Simulation summary

| Formula | Space group | Functional | Remark | Energy of mixing ΔE<sub>mix</sub> (reference states: HfZr<sub>3</sub>N<sub>4</sub> and HfZr<sub>3</sub>C<sub>4</sub>, both in space group I4/mmm) [meV per atom] |
|---|---|---|---|---|
| HfZr3C3N | C2/m | PBE+rVV10L | doubtful: it includes the strain energy of another functional's geometry | -45.63 |